RhCo7 (Fm-3m), biaxial ε∥ = +1.5%, (001) plane by PBEsol+DMFT → largest lasting moment of a d shell in the paramagnet 0.849 μB, largest instantaneous moment of a d shell 1.646 μB, mass enhancement of the quasiparticles 2.191
Fe4MnPd3 (P4/mmm) by PBEsol+DMFT → largest lasting moment of a d shell in the paramagnet 3.445 μB, largest instantaneous moment of a d shell 3.642 μB
CrCo4Ga3 (P4/mmm), at 8 GPa by PBEsol+DMFT → calculated band gap 0.00 eV
PtAuO2 (P2/m), [001] axis strained uniaxially by -3% by TM → density of states within about 0.2 eV of the Fermi level 0.378 states/eV per atom